InGa5Al2P2As6 (Fmm2), -1.5% biaxial strain in the (001) plane / PET-OMat-S (machine-learned potential) / V/N 23.3 Å^3/atom
LaMn3O4 (Pm-3n) / PBEsol / wavenumber of the lowest-lying optical phonon at the Brillouin zone centre (negative if imaginary) 129.4 1/cm
PtAg15 (P-6m2) / PBEsol / V/N 16.6 Å^3/atom
Zn2Fe3Ge (R-3m), spin-parallel state / LDA / magnetic moment 0.95 μB/atom
GaAs5Se6Te3 (P3m1), (0001)-plane biaxial strain: -1.5% / SOGGA / calculated Eg 0.00 eV
As2S2Se (R-3m), +0.75% biaxial strain in the (0001) plane / PET-MAD-S 1.6+D3(BJ) (machine-learned potential) / energy relative to the unstrained structure 0.892 meV atom⁻¹ / mean in-plane stress (negative in compression) 0.878 GPa
Pt4NiGa (Cmmm), AFM stacking of FM (110) layers / PBEsol / V/N 14.0 Å^3/atom
Pb4Ge7C5 (Pm) / PET-OMat-S (machine-learned potential) / wavenumber of the lowest-lying optical phonon at the Brillouin zone centre (negative if imaginary) -27.78 1/cm
MgIr2Ge2 (Pmmn) / PBEsol / heat of formation -0.35 eV per atom
LaF3 (P6_3/mmc), [0001] axis strained uniaxially by -2% / vdW-DF3-opt2 / calculated min. direct gap 6.277 eV [lab value: unstrained LaF3 (P-3c1): band gap = 10.0 eV (approximate value)]
Au2InBi (P4/mmm), [100] axis strained uniaxially by -2.25% / HSE06 (remark: doubtful: the k-mesh, or the interpolation on it, may be too coarse) / V/N 24.7 Å^3/atom
Mn5PtCo6 (Cmmm) / r²SCAN / crystallographic density Dx 9.327 g cm⁻³ / mean nearest-neighbour (NN) spacing 2.497 Å / a-axis length 4.106 Å / lattice parameter b 12.32 Å / unit-cell edge length c 5.796 Å / mean bond length between the Pt site and its 8 nearest neighbours 2.515 Å
Zr6PtSe2 (P-62m) / r²SCAN / heat of formation -0.94 eV per atom
Cr2PdTe6 (P-31m) / OFR2 / V/N 25.1 Å^3/atom
Na2SiAsP (Ima2) / PBEsol / heat of formation -0.37 eV per atom
C8H6N2O2Te4 (P-1), (010)-plane biaxial strain: -3% / HSE06+D3(BJ) / calculated Eg 0.00 eV